Calculated properties

According to r2SCAN+rVV10 with HSE06 band edges, zinc in an interstitial position (Zn$_{i}$) in monoclinic arsenic tritelluride (Δμ$_i$ = 0 for all elements, relative to the elemental phases) (remark: a lower state may be missing; not checked against measurements) has a formation energy with Fermi level in mid gap of 0.06 eV and a most stable charge with Fermi level in mid gap of 2 e.
At the transition-state theory on r2SCAN+rVV10 (no better than guessing on published processes) level, the initial uptake of tetrakis(dimethylamido)hafnium after the inhibitor (dimethylamino)trimethylsilane (100 Pa; a full layer wherever it stays) on TiN(111), with a full layer of O in the places of the next N, and H on one O in three versus amorphous HfO2 with 6.7 OH per nm² (precursor at 10 Pa) (remark: this method missed its lab check on sticking probabilities; first steps on ideal surfaces, not a film's selectivity; one patch of a glass that a learned potential made; the limits are for a further step that takes 1 s or no time; this approach missed its lab check on selectivity; uptake on HfO2 is rough; uptake on oxidised TiN is rough) shows a lower limit of log10 of the uptake rate on oxidised TiN over that on HfO2 (150 °C) of 4.8, a lower limit of log10 of the uptake rate on oxidised TiN over that on HfO2 (250 °C) of 6.0, a upper limit of log10 of the uptake rate on oxidised TiN over that on HfO2 (150 °C) of 17.7 and a upper limit of log10 of the uptake rate on oxidised TiN over that on HfO2 (250 °C) of 16.7.
At the optB86b-vdW level, a 5-layer stack of BN in Ab Ca Ac Cb Bc stacking (sites lettered from the bottom, anions in capitals) (remark: not checked against measurements) shows a lattice constant (fixed at the lone layer's) of 2.510 Å, an interlayer binding energy (per interface) of 25.45 meV/Å², an electrostatic potential step (vacuum above minus below) of 4.2 mV and an out-of-plane 2D polarization (positive upward) of 0.037 pC/m.
At the rev-vdW-DF2 level, the IrCl(CO)$_2$* → Ir(CO)$_2$* + Cl* step on the Si-terminated IrSi(011) slab (axes b < a < c) shows a Ir-Cl distance in the transition state (breaking bond) of 4.11 Å, a magnitude of the transition state's imaginary frequency (rigid slab) of 61 cm-1, a net Bader charge on the adsorbate in the transition state of -0.92 e and a zero-point correction to the forward barrier of -0.01 eV.
At the r2SCAN-D4//PBE0-D3(BJ) level, the gas-phase reaction CHCCHCCHCHO → CHCCCCHCHO + H (remark: not checked against measurements) shows a reaction enthalpy at 298 K of 302.9 kJ/mol.
At the HSE06 on r2SCAN geometries level, an O atom (bonded to 1 In, 2 Ga and 1 Zn; 2.89 Å from the defect) at an O vacancy (charge 0; the missing O was bonded to 1 In, 1 Ga and 1 Zn; nearest metals Ga at 1.5 Å, Zn at 1.6 Å, In at 2.1 Å, In at 3.2 Å and In at 3.4 Å) in amorphous InGaZnO_x (In/Ga/Zn molar ratio 4/2/3) (remark: such values missed their lab check; a learned potential made the glass) shows a quadrupole coupling C_Q of ¹⁷O of -2.03 MHz.
According to PBEsol, the band of the O-H stretch of hydrogen-bonded OH bonded to Si (the lower in wavenumber of 2 such; 7 modes per cell) on α-quartz SiO2(0001) with 9.7 geminal silanols per nm² (1.4 nm² cell) (remark: not checked against measurements; rough, from few k-points) has an infrared intensity (per cell, summed over both in-plane directions) of 15000 km/mol.
According to optB88-vdW//rev-vdW-DF2, Ni(CO)$_4$ on Ni(111) (remark: the same calculation in rev-vdW-DF2 missed its lab check; some starts fell apart, so it may be short-lived) has an adsorption energy (negative if bound) of -2.69 eV and a formation energy (against Ni(s), CH4(g), H2O(g) and H2(g)) of 5.08 eV.
At the r2SCAN+rVV10 level, the etch step (*Ge)(*GeH)2GeCl + HCl(g) → (*Ge)(*GeH)GeCl2 + *GeH2 (HCl breaking the Ge-Ge chain bond) on H/Ge(110) at a coverage of one H on every top-layer Ge atom (in-plane cell area of 1.36 nm²) shows a zero-point correction to the reaction energy (from the separated reactants to the product) of 0.05 eV.
At the RPBE ΔSCF on r2SCAN+rVV10 geometries level, a C atom (bonded to 3 H and C; one of 3 alike) of gaseous triethylamine (NEt3) (isolated molecular species) shows a core-level C 1s binding energy (from the vacuum level, calibrated to one measured line) of 290.33 eV and a core-level C 1s binding-energy shift (relative to C bonded to 4 H in gaseous CH4) of -0.51 eV.
At the LAK on r2SCAN geometries level, a Zn atom (bonded to 4 O; 3.95 Å from the defect) at an O vacancy holding one H (charge -1; as H on metal; the missing O was bonded to 2 Ga and 1 Zn; nearest metals Ga at 1.8 Å, Zn at 1.9 Å, Ga at 2.7 Å, Ga at 3.1 Å and Ga at 3.4 Å) in amorphous In-Ga-Zn oxide (In:Ga:Zn = 1:1:4) (remark: such values missed their lab check; a learned potential made the glass; it may ionize in a larger cell; metals trap two of the electrons, and in HSE06 such forms are almost never as stable as charge +1; the sign means little, as η is near 1) shows a quadrupole coupling C_Q of ⁶⁷Zn of -12.8 MHz.
At the r2SCAN ΔSCF on r2SCAN+rVV10 geometries level, a Zr atom (bonded to 4 Cl, and to 3 O of the surface) of intact adsorbed ZrCl4 on amorphous Al$_2$O$_3$ surface at a coverage of 7.2 OH per nm² (areal coverage of 0.90 per square nanometer) (remark: its lab check passed, but had no case like this; one small patch, and a learned potential made the glass; the surface is metastable, as it has a lower form; its calibration, in a metal, may not carry over; a bond of the surface opens; less sure for a transition metal in a compound) shows a core-level Zr 3d5/2 binding energy (from the vacuum level of the adsorbate-free surface, calibrated to one measured line) of 187.45 eV.
At the r2SCAN+rVV10//rev-vdW-DF2 level, the reaction Al(Me-amd)Cl* → AlCl* + Me-amd* on Al-terminated RuAl(100) (Me-amd: N,N'-dimethylacetamidinate) (remark: this method puts whole depositions too far uphill) shows a reaction energy (each species adsorbed separately) of 0.24 eV.
At the harmonic transition-state theory on r2SCAN+rVV10//rev-vdW-DF2 level, the reaction HI* → H* + I* on Rh(111) precovered with 6.0 I per nm² (1.01 nm² cell) (remark: the same calculation in rev-vdW-DF2 missed its lab check on clean surfaces' barriers; any barrier to entering the layer is left out; the saddle is mainly another motion than the bond's breaking; the slab's lower magnetic state isn't used) shows a log10 of the reaction probability per collision from the gas (300 °C, if the layer doesn't block it) of 0.0.
According to rev-vdW-DF2//r2SCAN+rVV10, the reaction Ta(NtBu)(NMe2)3 → Ta(NtBu)(NMe2)2* + NMe2* (Ta(NtBu)(NMe2)3 = (tert-butylimido)tris(dimethylamido)tantalum) at a full inhibitor layer of (dimethylamino)trimethylsilane (bound by SiMe3(NMe2) → SiC5H14N* + ½ H2; 1.9 per nm²) on bare Ru(0001) (1.57 nm² cell) (remark: not checked against measurements; from a constrained structure, not a true saddle; the inhibitors move aside, over an unknown barrier) has a transition-state energy (relative to the separated reactants) of 1.80 eV, an activation barrier (from the adsorbed state) of 1.97 eV and a shift of the transition-state energy by the inhibitor (inhibited less uninhibited surface, each at its best site) of 4.71 eV.
According to transition-state theory on ωB97M-V//PBE0-D3(BJ), the gas-phase reaction MoO2I2 + SiH4 → MoO2HI + SiH3I (remark: not checked against measurements) has a log10 of the rate per molecule in s⁻¹ under 100 Pa of the co-reactant (200 °C) of -9.7, a log10 of the rate per molecule in s⁻¹ under 100 Pa of the co-reactant (300 °C) of -7.5 and a log10 of the rate per molecule in s⁻¹ under 100 Pa of the co-reactant (400 °C) of -5.9.
According to HSE06, polar orthorhombic (Pca21) Hf0.5Zr0.5O2 with Fe on 18.8% of the cation sites and compensating vacancies on 4.69% of the O sites (stress-free, one quasi-random Hf13Zr13Fe6O61 cell, single domain, axis 1 the long one and 3 along the polarization as counted from fluorite) (remark: not checked against measurements; an electronic state is unsure) has a piezoelectric constant e33 of -1.27 C/m², a piezoelectric constant e31 of -1.43 C/m², a piezoelectric constant e32 of -1.21 C/m², a piezoelectric constant e15 of -0.18 C/m² and a piezoelectric constant e24 of 0.56 C/m².
At the transition-state theory on RPBE with r2SCAN+rVV10's prefactor level, a single Cu adatom on Ge-substituted Mo(110) (Ge in 1/4 of the top layer) (remark: not checked against measurements; the added element's arrangement is assumed) shows a rate per path of hopping in the easiest direction (25 °C) of 26000 s⁻¹, a rate per path of hopping in the easiest direction (100 °C) of 950000 s⁻¹, a rate per path of hopping in the easiest direction (250 °C) of 5.8e+07 s⁻¹ and a rate per path of hopping in the easiest direction (400 °C) of 5.7e+08 s⁻¹.
At the PBEsol ΔSCF on r2SCAN+rVV10 geometries level, a surface Ga atom (bonded to 3 O, and to C of the adsorbate; 1.2 Å below the adsorbate-free surface's top heavy atom) beside intact adsorbed CF2 on bare amorphous InGaZnO4 (coverage 0.86 per nm²) (remark: its lab check passed, but had no case like this; one small patch, and a learned potential made the glass; its calibration, in a metal, may not carry over; at best metastable, as a reacted form is lower; a bond of the surface opens) shows a core-level Ga 2p3/2 binding energy (from the vacuum level of the adsorbate-free surface, calibrated to one measured line) of 1123.12 eV.
At the PBE0-D3(BJ) level, the gas-phase reaction Hf(CF3)(OMe)3 → Hf(CF3)(OMe)2 + OMe shows a Hf-O distance to the leaving ligand in the reactant of 1.898 Å, a total Wiberg-Mayer bond order to the leaving ligand of 1.04, a relaxed force constant of the bond that breaks of 434 N/m, a Bader charge on the leaving ligand in the reactant of -0.64 e and an electronic dissociation energy to unrelaxed fragments of 533 kJ/mol.
At the optB88-vdW//rev-vdW-DF2 level, the reaction Ru(Me-amd)2* → Ru(Me-amd)* + Me-amd* on Ru/Si-terminated CsCl-type RuSi(110) (Me-amd: N,N'-dimethylacetamidinate) (remark: this method puts whole depositions too far uphill) shows a reaction energy (each species adsorbed separately) of 0.71 eV.
At the B2GP-PLYP-D3(BJ)//ωB97X-D3(BJ) level, the gas-phase DEA reaction TaFCl$_3$ + e⁻ → TaFCl$_2$⁻ + Cl (remark: not checked against measurements) shows a thermochemical threshold energy at 0 K of 3.10 eV.
According to r2SCAN, an O atom (bonded to 3 In and 1 Zn; 2.73 Å from the defect) at interstitial H (charge -1; as a hydroxyl; nearest metals In at 2.5 Å, Zn at 2.5 Å, In at 2.6 Å, In at 2.6 Å and Zn at 2.7 Å) in amorphous InGaZnO_x (In/Ga/Zn molar ratio 2/1/1) (remark: not checked against measurements; a learned potential made the glass; metals trap two of the electrons, and in HSE06 such forms are almost never as stable as charge +1; without the cell's charged background, about 0.2 eV higher per unit of positive charge; with the core hole its sign may differ) has an initial-state O 1s binding-energy shift (relative to its element's mean in the defect-free film) of 0.00 eV and an initial-state O 1s binding-energy shift (relative to the same atom without the defect) of -0.11 eV.
According to HISS, a vacancy of O in hexagonal La2O3 (space group P-3m1) (on the O site with 4 La neighbours at a mean 2.39 Å, net spin 0 μB at charge +2 and 1 μB at charge +1, in a metastable form at charge +1) (remark: such values missed their lab check) has a relaxation energy (charge +2, from the geometry of charge +1) of 1.13 eV, a Huang Rhys factor (charge +2, from the geometry of charge +1) of 41, an effective phonon energy (charge +2, along the +2/+1 configuration coordinate) of 23 meV, a relaxation energy (charge +1, from the geometry of charge +2) of 1.20 eV, a Huang Rhys factor (charge +1, from the geometry of charge +2) of 42 and an effective phonon energy (charge +1, along the +2/+1 configuration coordinate) of 24 meV.